DFT results

orthorhombic Nb3Au (space group Cmmm)
functional: r²SCAN
spectral width of the hyperbolic regime: 0.00 eV
interband ε2 averaged over 800–2500 nm: 57